Calculated properties

M-type lutetium tantalate in C2/c (uniaxial strain ε = -1.5% along [001]) was studied in optPBE-vdW, where its calculated min. direct gap equals 4.136 eV.
BaPtGa2 in R-3m was studied in GGA-PBEsol, where its room-temperature resistivity equals 59 μΩ·cm.